At the transition-state theory on r2SCAN+rVV10 level, the reaction O-H* + MoO2Cl2 → O-MoO2Cl* + HCl at a full inhibitor layer of acetic acid (bound by AcOH + OH* → C2H3O2* + H2O; 5.7 per nm²), less one molecule per cell, on model of the native oxide film on cobalt, wurtzite CoO(0001) with bridging OH at a surface density of 5.7 nm⁻² (1.40 nm² surface unit cell, gas-phase pressure of 10 Pa) (remark: not checked against measurements; a higher saddle may lie on the way; with estimated vibrations) shows a Arrhenius activation energy of the reaction from the adsorbed state (400 °C) of 0.82 eV, a log10 of the prefactor of the reaction from the adsorbed state in s⁻¹ (400 °C) of 13.2, a log10 of the rate constant of the reaction from the adsorbed state in s⁻¹ (400 °C) of 7.1, a log10 of the reverse rate constant in s⁻¹ (400 °C) of 10.2 and a log10 of the reaction probability per collision (400 °C) of 0.0.
According to rev-vdW-DF2, Rh(CH$_{3}$C(O)CHC(CH$_{2}$)O)(C$_{2}$H$_{4}$)$_{2}$* on Rh(111) (remark: this method missed its lab check) has a formation energy (against Rh(s), CH4(g), H2O(g) and H2(g)) of 7.80 eV.
According to ωB97M-V//PBE0-D3(BJ), the gas-phase reaction Bi(OH) → Bi + OH (remark: not checked against measurements) has a bond dissociation enthalpy at 298 K of 264.4 kJ/mol, a Gibbs energy of reaction at 298 K and 1 bar of 235 kJ/mol, a Gibbs energy of reaction at 500 K and 1 bar of 214 kJ/mol and a Gibbs energy of reaction at 700 K and 1 bar of 194 kJ/mol.
At the r²SCAN level, an O atom (bonded to 1 In, 1 Ga and 1 Zn; 2.66 Å from the defect) at an O vacancy holding one H (charge -1; as H on metal; the missing O was bonded to 2 In, 1 Ga and 1 Zn; nearest metals Zn at 1.9 Å, Ga at 2.0 Å, In at 2.6 Å, In at 2.8 Å and Ga at 3.2 Å) in a-InGaZnO$_{4}$ (low density, 5.53 g/cc) (remark: not checked against measurements; a learned potential made the glass; metals trap two of the electrons, and in HSE06 such forms are almost never as stable as charge +1; without the cell's charged background, about 0.2 eV higher per unit of positive charge; with the core hole its sign may differ) shows an initial-state O 1s binding-energy shift (relative to its element's mean in the defect-free film) of 0.07 eV and an initial-state O 1s binding-energy shift (relative to the same atom without the defect) of 0.22 eV.
According to HSE06, an O vacancy with 2 La in place of Hf and Zr beside it near the interface of orthorhombic Hf0.5Zr0.5O2(100) on amorphous SiO2 (within orthorhombic-phase Hf$_{0.5}$Zr$_{0.5}$O$_{2}$ at a distance of 0.3 Å from interface 1) (remark: one site in one model) has a net spin moment (charge state -1) of 1 μB and a largest Hirshfeld spin of one atom, on Si (charge state -1) of 0.56 μB.
According to LAK, Pt2CuIn (space group P4/mmm) (r2SCAN structure) has a product ρλ of resistivity and mean free path (constant mean free path, along a) of 17.7 ×10⁻¹⁶ Ω m², a product ρλ of resistivity and mean free path (constant mean free path, along c) of 11.2 ×10⁻¹⁶ Ω m² and a product ρλ of resistivity and mean free path (constant mean free path, from the conductivity's mean over directions) of 14.8 ×10⁻¹⁶ Ω m².
According to a collision-limit estimate on ωB97M(2)//PBE0-D3(BJ), the gas-phase reaction La(Me-amd)3 → La(Me-amd)2 + Me-amd (Me-amd: N,N'-dimethylacetamidinato) (remark: not checked against measurements) has a log10 of an upper bound on the high-pressure rate constant in s⁻¹ (200 °C) of -30.9, a log10 of an upper bound on the high-pressure rate constant in s⁻¹ (300 °C) of -22.2 and a log10 of an upper bound on the high-pressure rate constant in s⁻¹ (400 °C) of -16.1.
At the PBEsol level, the band of the C-H stretch of CH2 bonded to C and N (mixed with the symmetric C-H stretch of CH3 bonded to N; the lower in wavenumber of 2 such; one mode per cell) at the reacting site after the step O-H* + Hf(NEtMe)4 → O-Hf(NEtMe)3* + HNEtMe on Ge(100)-(2×1), with one OH and one H on each dimer, and every OH on the same side of the row (1.3 nm² cell) (remark: not checked against measurements; the product may have lower forms; rough, from few k-points) shows an infrared intensity (per cell, summed over both in-plane directions) of 67 km/mol.
According to HSE06, an Al–As defect pair (Al$_{\mathrm{C}}$–As$_{\mathrm{C}}$) in diamond (carbon) (ground-state configuration in each charge state) has a lowest principal value of the elastic dipole (positive if it expands the crystal) (charge +2, Fermi level at the valence band top) of 20.3 eV, a middle principal value of the elastic dipole (positive if it expands the crystal) (charge +2, Fermi level at the valence band top) of 65.6 eV and a highest principal value of the elastic dipole (positive if it expands the crystal) (charge +2, Fermi level at the valence band top) of 65.6 eV.
At the r²SCAN level, Ir (iridium) (space group Fm-3m, #225) (stretched equally in all directions within (110), thickness unconstrained) (remark: past the first instability in r2SCAN) shows an in-plane normal stress (along [001], at the highest stress, positive in tension) of 51.9 GPa, an in-plane normal stress (perpendicular to [001] in the plane, at the highest stress, positive in tension) of 50.1 GPa, a shortest Ir-Ir distance (among the unstrained crystal's neighbours, at the highest stress) of 2.57 Å and a longest Ir-Ir distance (among the unstrained crystal's neighbours, at the highest stress) of 3.10 Å.
According to r2SCAN+rVV10, a surface Si atom (bonded to H and 2 Ge, and to O of the adsorbate; 0.6 Å above the adsorbate-free surface's top heavy atom) beside reacted O2 (inserted into a surface Si-Si bond) on Si0.5Ge0.5(100)-(2×1), with one H on each dimer atom (coverage 0.82 per nm²) (remark: one random arrangement of the alloy; other products may be lower) has a bond length Si-H of 1.49 Å, a shortest bond length Si-Ge of 2.41 Å, a longest bond length Si-Ge of 2.42 Å and a bond length Si-O (to the adsorbate) of 1.68 Å.
At the HSE06 level, O vacancy in the vicinity of the a-Al$_{2}$O$_{3}$/a-ZrO$_{2}$ interface (site in the amorphous ZrO$_{2}$ film, 4.2 Å off interface 1, CN = 3 (Zr)) (remark: one site in one model; this method missed its lab check) shows an isotropic Zr-91 hyperfine coupling of the atom with the most spin (charge state -1) of 26.3 MHz.
At the PBEsol on r2SCAN+rVV10 geometries level, a short-circuited Pt(001)/PbZr$_{0.5}$Ti$_{0.5}$O$_{3}$(001)/Pt(001) capacitor with a tetragonal P4mm film (17 cation planes thick, ending in (Zr,Ti)O2, ordered alloy, fcc Pt strained to fit the film, abrupt single-domain model) (remark: not checked against measurements) shows an out-of-plane electric field in the film (negative if it opposes the polarization) of -1.2 MV/cm.
According to LAK + Boltzmann transport with a constant mean free path, Hg3NbF6 (space group P-31m) (r2SCAN structure) (remark: not checked against measurements; without dispersion, so weakly bound layers or chains may lie too far apart) has a transverse orbital magnetoresistance Δρ/ρ (averaged over three axes, with field times mean free path at 100 T nm) of 0.81 %, a transverse orbital magnetoresistance Δρ/ρ (averaged over three axes, with field times mean free path at 1000 T nm) of 25 %, a longitudinal orbital magnetoresistance Δρ/ρ (averaged over three axes, with field times mean free path at 100 T nm) of 0.14 % and a longitudinal orbital magnetoresistance Δρ/ρ (averaged over three axes, with field times mean free path at 1000 T nm) of 1.7 %.
At the HSE06 level, a threefold-coordinated Si atom with one dangling bond and three Si neighbours, near the interface between HfO$_{2}$ and Si(001) (0.7 Å into the Si from interface 2, the lower (001) face of Si against HfO2, total charge 0, reaction: Si• + HCl → Si-Cl + H) (remark: one path at one site in one model; the bonds that change differ from those named; the released atom ends up bonded, not free; an end point may not be fully relaxed; not checked against measurements) shows a forward barrier of 0.14 eV.
At the ωB97X-D3(BJ) level, gaseous AlCl3(NH3)⁻ (doublet, anion of: amminetrichloroaluminium) shows a Hirshfeld charge on the Al atom of 0.03 e, a Hirshfeld charge on each Cl atom of -0.30 e, a Hirshfeld charge on the ammine ligand of -0.11 e, a Hirshfeld spin population on the Al atom of 0.42, a Hirshfeld spin population on each Cl atom of 0.01 and a Hirshfeld spin population on the ammine ligand of 0.54.
According to HSE06 (relaxed in HSE06), an O vacancy in amorphous In-Ga-Zn oxide (In:Ga:Zn = 1:3:6) (mean over samples) (remark: a learned potential made the glass; not checked against measurements) has a long-range migration barrier from the deepest site (charge +2) of 1.53 eV.
According to PBE0-D3(BJ)//ωB97X-D3(BJ), the gas-phase dissociation ZrH2F → ZrH2 + F (remark: not checked against measurements) has a bond dissociation energy at 0 K of 6.74 eV.
According to optB88-vdW//rev-vdW-DF2, CH$_{2}$NH(ads) → CHNH(ads) + H(ads) on Ni-terminated δ-Ni$_{2}$Si(100) (axes b < a < c) (remark: not checked against measurements) has a reaction energy (each species adsorbed separately) of 0.10 eV.
According to r²SCAN, an O atom (bonded to 3 In; 3.06 Å from the defect) at an O vacancy (charge 0; the missing O was bonded to 3 In; nearest metals In at 2.0 Å, Zn at 2.2 Å, In at 2.4 Å, In at 2.5 Å and In at 2.9 Å) in amorphous indium gallium zinc oxide with an atomic ratio of In:Ga:Zn = 5:1:3 (remark: such values missed their lab check; a learned potential made the glass; the structure isn't a minimum in HSE06; it may ionize in a larger cell) has a quadrupole coupling C_Q of ¹⁷O of 3.76 MHz and a field-gradient asymmetry η of 0.65.
According to r2SCAN on r2SCAN+rVV10 geometries, the 4-cation-layer rutile (P42/mnm) TiO$_{2}$(110) slab in vacuum (1 adsorbed NH$_{3}$ per face in a 2×1 cell (38 Å²)) (remark: not checked against measurements; sensitive to the arrangement of H) has a magnitude of the difference between its faces' vacuum levels of 0.00 eV.
At the CCSD(T)//ωB97X-D3(BJ) level, gaseous IrCl3(OH) (name: trichloro(hydroxo)iridium) (remark: not checked against measurements) shows a vertical ionization energy of 10.40 eV, an adiabatic ionization energy of 9.31 eV, a vertical electron affinity of 4.14 eV, an adiabatic electron affinity of 4.33 eV and an anion vertical detachment energy of 4.46 eV.
According to ωB97M-V//ωB97X-D3(BJ), gaseous V(OMe)4 (name: tetramethoxovanadium) has a change in the cation's energy on relaxing from the neutral's geometry of -0.75 eV and a change in the anion's energy on relaxing from the neutral's geometry of -0.82 eV.
At the r²SCAN level, an O atom (bonded to 2 In and 1 Zn; 2.53 Å from the defect) at interstitial H (charge -1; as H on metal; nearest metals In at 1.9 Å, In at 2.0 Å, In at 2.2 Å, Zn at 2.9 Å and Ga at 3.2 Å) in amorphous indium gallium zinc oxide with an atomic ratio of In:Ga:Zn = 2:2:1 (remark: not checked against measurements; a learned potential made the glass; usually not the lowest form at this charge; without the cell's charged background, about 0.2 eV higher per unit of positive charge; with the core hole its sign may differ) shows an initial-state O 1s binding-energy shift (relative to its element's mean in the defect-free film) of -0.39 eV and an initial-state O 1s binding-energy shift (relative to the same atom without the defect) of -0.46 eV.
At the HSE06//r2SCAN+rVV10 level, the removal of one surface atom as H2O(g) on initially pristine wurtzite ZnO(10-10) with HF adsorbed at 1.5 nm⁻² (lateral cell area of 1.34 nm²) (remark: not checked against measurements; an upper bound) shows a removal energy (at the easiest site found, with any ligands taken from the surface) of 1.88 eV.
According to r2SCAN+rVV10//rev-vdW-DF2, the reaction Ir(cyclo[C(CHCH3)CHCHCHCH])* → Ir* + cyclo[C(CHCH3)CHCHCHCH]* on Si-terminated IrSi(011) (axes b < a < c) (remark: this method puts whole depositions too far uphill) has a reaction energy (each species adsorbed separately) of 1.69 eV.
At the r2SCAN+rVV10 level, benzaldehyde adsorbed on amorphous Si3N4 with 4.3 NH2 and 4.3 NH per nm² (associative (non-dissociative) adsorption at 0.86 nm⁻²) (remark: one small patch, and a learned potential made the glass; the surface is metastable, as it has a lower form; at best metastable, as a reacted form is lower in r2SCAN+rVV10) shows a shortest hydrogen bond (N-H···O, from the surface's H to the acceptor) of 2.03 Å.
According to r2SCAN+rVV10, a surface Ru atom (bonded to O and 9 Ru, and to 2 Si of the adsorbate; 1.2 Å below the adsorbate-free surface's top heavy atom) beside reacted Si2H6 (split into 2 × SiH2 (on O and Ru) and 2 × H (on Ru)) on O-precovered Ru(0001) (0.25 ML, hcp sites, 2×2) (at a coverage of 0.99/nm²) (remark: other products may be lower) has a bond length Ru-O of 2.35 Å, a shortest bond length Ru-Ru of 2.55 Å, a longest bond length Ru-Ru of 2.83 Å and a bond length Ru-Si (to the adsorbate) of 2.72 Å.
According to B2GP-PLYP-D3(BJ)//ωB97X-D3(BJ), the gas-phase dissociation SnH3(vinyl) → SnH2(vinyl) + H (remark: not checked against measurements) has a bond dissociation energy at 0 K of 3.11 eV.
According to optB88-vdW//rev-vdW-DF2, the reaction Ru(cyclo[CH2CHCHCHCHCH])(CO)3* → Ru(CO)3* + cyclo[CH2CHCHCHCHCH]* on Ru/Si-terminated CsCl-type RuSi(110) (remark: this method puts whole depositions too far uphill) has a reaction energy (each species adsorbed separately) of -0.68 eV.
According to ωB97M-V, the gas-phase reaction AlCl3 + H2O → AlCl2(OH) + HCl has a magnitude of the transition state's imaginary frequency of 384 cm-1, a O-H distance in the transition state (breaking bond) of 1.550 Å, a Al-Cl distance in the transition state (breaking bond) of 2.433 Å, a Cl-H distance in the transition state (forming bond) of 1.381 Å and a Al-O distance in the transition state (forming bond) of 1.753 Å.
According to PBEsol, the band of the umbrella of CH3 bonded to C (one mode per cell) at the reacting site after the step Si-H* + Si(nPr)Cl3 → Si-Si(nPr)Cl2* + HCl on (2×1)-reconstructed Si(100) surface with each dimer atom capped by a single H (lateral cell size 1.2 nm²) (remark: not checked against measurements; the product may have lower forms; rough, from few k-points) has an infrared intensity (per cell, summed over both in-plane directions) of 1.5 km/mol.